Compound & System & Functional & Remark & Result \\
\hline
amorphous indium-gallium oxide (3:1 In:Ga) & In atom (neighbours O at 2.11, 2.16, 2.16, 2.20, 2.20 and 2.24 Å; nearest metal In at 3.17 Å; 2.71 Å from the defect) at interstitial H (charge +1; as a hydroxyl; nearest metals In at 2.5 Å, In at 2.7 Å, In at 2.9 Å, In at 3.0 Å and In at 3.1 Å) & LAK ΔSCF on r2SCAN geometries & not checked against measurements; a learned potential made the glass; without the cell's charged background, about 0.2 eV higher per unit of positive charge & indium 3d core-level binding energy minus its mean value in the film without defects 0.38 eV \\
In$_{2}$O$_{3}$ in the amorphous state & In atom (neighbours O at 2.14, 2.15, 2.16, 2.18 and 2.34 Å; H at 1.96 Å; nearest metal In at 3.25 Å; 1.96 Å from the defect) at an O vacancy holding two H (charge +2; as one H on metal and a hydroxyl; the missing O was bonded to 4 In; nearest metals In at 2.1 Å, In at 2.1 Å, In at 2.4 Å, In at 2.6 Å and In at 3.5 Å) & LAK ΔSCF on r2SCAN geometries & not checked against measurements; a learned potential made the glass; without the cell's charged background, about 0.2 eV higher per unit of positive charge & indium 3d core-level binding energy minus its mean value in the film without defects 0.32 eV \\
amorphous indium-gallium oxide (1:5 In:Ga) & In atom (with a share of the trapped electrons; neighbours O at 2.10, 2.16 and 2.24 Å; nearest metal Ga at 2.64 Å; 1.35 Å from the defect) at an O vacancy (charge 0; the missing O was bonded to 1 In and 2 Ga; nearest metals In at 1.4 Å, Ga at 1.5 Å, Ga at 2.5 Å, In at 3.4 Å and Ga at 3.6 Å) & HSE06 ΔSCF on r2SCAN geometries & not checked against measurements; a learned potential made the glass & indium 3d core-level binding energy minus its mean value in the film without defects 0.01 eV \\
amorphous In-Ga-Zn oxide (In:Ga:Zn = 4:1:1) & nearest metal to an H on metal at an O vacancy holding two H (charge 0) & HSE06 ΔSCF on r2SCAN geometries & not checked against measurements; a learned potential made the glass; some sites include a lasting rearrangement of the glass & In 3d binding energy minus its mean value in the defect-free film (averaged over 10 In sites) 0.00 eV; lowest shift in In 3d core-electron binding energy (ΔCEBE) among 10 indium sites, measured from the indium mean in the defect-free film -0.58 eV; In 3d binding energy minus its mean over In atoms in the defect-free film, highest of 10 sites where the atom in question is In 0.34 eV; site-to-site variation (1σ) in the In 3d core-level shift across the 10 sites where the atom in question is In 0.26 eV; average In 3d binding energy of the 4 sites bonded to 4 O and 1 H minus the average for In in the defect-free film 0.13 eV; average In 3d binding energy of the 5 sites bonded to 5 O and 1 H minus the average for In in the defect-free film -0.09 eV \\
amorphous In-Ga-Zn oxide (In:Ga:Zn = 5:1:3) & In atom (neighbours O at 2.07, 2.07, 2.10 and 2.15 Å; H at 1.81 Å; nearest metal Zn at 3.22 Å; 1.81 Å from the defect) at interstitial H (charge -1; as H on metal; nearest metals In at 1.8 Å, In at 1.9 Å, Zn at 2.7 Å, Zn at 3.4 Å and In at 3.4 Å) & r2SCAN ΔSCF & not checked against measurements; a learned potential made the glass; usually not the lowest form at this charge; includes a lasting rearrangement of the glass; without the cell's charged background, about 0.2 eV higher per unit of positive charge & indium 3d core-level binding energy minus its mean value in the film without defects -0.33 eV \\
amorphous indium gallium zinc oxide with an atomic ratio of In:Ga:Zn = 2:1:1 & In atom (with a share of the trapped electrons; neighbours O at 2.19, 2.20 and 2.26 Å; nearest metal Zn at 2.61 Å; 2.71 Å from the defect) at interstitial H (charge -1; as a hydroxyl; nearest metals Ga at 2.4 Å, In at 2.5 Å, Ga at 2.7 Å, Zn at 2.7 Å and In at 2.7 Å) & HSE06 ΔSCF on r2SCAN geometries & not checked against measurements; a learned potential made the glass; metals trap two of the electrons, and in HSE06 such forms are almost never as stable as charge +1; includes a lasting rearrangement of the glass; without the cell's charged background, about 0.2 eV higher per unit of positive charge & indium 3d core-level binding energy minus its mean value in the film without defects -0.22 eV \\
amorphous indium gallium zinc oxide with an atomic ratio of In:Ga:Zn = 5:1:6 & In atom (neighbours O at 2.15, 2.18, 2.20, 2.23 and 2.27 Å; H at 1.96 Å; nearest metal Zn at 3.01 Å; 1.96 Å from the defect) at an O vacancy holding one H (charge +1; as H on metal; the missing O was bonded to 3 In; nearest metals In at 2.1 Å, In at 2.3 Å, In at 2.5 Å, Zn at 3.4 Å and In at 3.5 Å) & LAK ΔSCF on r2SCAN geometries & not checked against measurements; a learned potential made the glass; without the cell's charged background, about 0.2 eV higher per unit of positive charge & indium 3d core-level binding energy minus its mean value in the film without defects 0.26 eV \\
amorphous indium gallium zinc oxide with an atomic ratio of In:Ga:Zn = 2:1:3 & In atom (neighbours O at 2.07, 2.11, 2.12, 2.22 and 2.52 Å; nearest metal Zn at 3.02 Å; 3.57 Å from the defect) at an O vacancy (charge +2; the missing O was bonded to 3 In and 1 Zn; nearest metals In at 2.1 Å, In at 2.4 Å, In at 2.7 Å, Zn at 2.8 Å and Zn at 3.4 Å) & r2SCAN ΔSCF & not checked against measurements; a learned potential made the glass; includes a lasting rearrangement of the glass; without the cell's charged background, about 0.2 eV higher per unit of positive charge & indium 3d core-level binding energy minus its mean value in the film without defects 0.42 eV \\
amorphous HfO$_{2}$/amorphous In$_{2}$O$_{3}$ heterostructure & In atom (bonded to 5 O at 2.07 to 2.24 Å; 3.1 Å from the defect's centre; 3.3 Å into the amorphous In2O3 from the interface) at an O vacancy with added N (charge +4; spin moment 1 μB; 0.3 Å into the amorphous In2O3 from the interface) in a stack & HSE06 ΔSCF & atoms' shifts narrowly missed their lab check; one small model of the interface; the mean of any spin-split line; includes a wider rearrangement of the stack; atoms move off their sites & defect-induced shift in the In 3d binding energy of the same atom 0.95 eV \\
amorphous In-Zn oxide (In:Zn = 2:1) & In atom (neighbours O at 2.03, 2.12, 2.18, 2.24 and 2.26 Å; nearest metal In at 3.08 Å; 3.99 Å from the defect) at an O vacancy (charge +2; the missing O was bonded to 3 In and 1 Zn; nearest metals Zn at 2.1 Å, In at 2.4 Å, In at 2.5 Å, In at 3.0 Å and Zn at 3.7 Å) & r2SCAN ΔSCF & not checked against measurements; a learned potential made the glass; includes a lasting rearrangement of the glass; without the cell's charged background, about 0.2 eV higher per unit of positive charge & indium 3d core-level binding energy minus its mean value in the film without defects 0.10 eV \\
amorphous In-Ga oxide (In:Ga = 1:1) & In atom (with a share of the trapped electrons; neighbours O at 2.11, 2.19 and 2.24 Å; nearest metal Ga at 2.62 Å; 1.77 Å from the defect) at an O vacancy holding one H (charge -1; as H on metal; the missing O was bonded to 2 In and 1 Ga; nearest metals Ga at 1.5 Å, In at 1.8 Å, In at 2.3 Å, Ga at 3.0 Å and Ga at 3.3 Å) & HSE06 ΔSCF on r2SCAN geometries & not checked against measurements; a learned potential made the glass; it may ionize in a larger cell; metals trap two of the electrons, and in HSE06 such forms are almost never as stable as charge +1; without the cell's charged background, about 0.2 eV higher per unit of positive charge & indium 3d core-level binding energy minus its mean value in the film without defects -0.38 eV \\
amorphous indium gallium zinc oxide with an atomic ratio of In:Ga:Zn = 10:1:1 & metal atom (of those within 4 Å) whose 1s level changes most at an O vacancy (charge +2) & LAK ΔSCF on r2SCAN geometries & not checked against measurements; a learned potential made the glass; without the cell's charged background, about 0.2 eV higher per unit of positive charge; some sites aren't minima in HSE06; some sites include a lasting rearrangement of the glass & In 3d binding energy minus its mean value in the defect-free film (averaged over 26 In sites) 0.35 eV; lowest shift in In 3d core-electron binding energy (ΔCEBE) among 26 indium sites, measured from the indium mean in the defect-free film -0.20 eV; In 3d binding energy minus its mean over In atoms in the defect-free film, highest of 26 sites where the atom in question is In 1.01 eV; avg. ΔBE(In 3d) (5 sites bonded to 4 O, vs. mean In BE of the defect-free film) 0.53 eV; avg. ΔBE(In 3d) (19 sites bonded to 5 O, vs. mean In BE of the defect-free film) 0.30 eV; Zn 2p binding energy minus its mean value in the defect-free film (averaged over 5 Zn sites) 0.39 eV \\